Task: estimate the revPBE result for a two-dimensional (2D) nanosheet of Ga1 In5 Se3 Te3 (remark: doubtful).
Answer: CBM depth below vacuum 3.77 eV